Computed values

formula  system  functional  remark  log10 of the backward rate constant in s⁻¹ (300 °C, per site at unit coverages)
elementary step OH* + * → H* + O* on Mo(110) with 10.7 O/nm² pre-adsorbed  1.12 nm² cell  harmonic transition-state theory on optB88-vdW//rev-vdW-DF2  the same calculation in rev-vdW-DF2 missed its lab check on clean surfaces' barriers; the layer rearranges into a lower form than its reference; the layer has a lower arrangement that the search missed  -1.8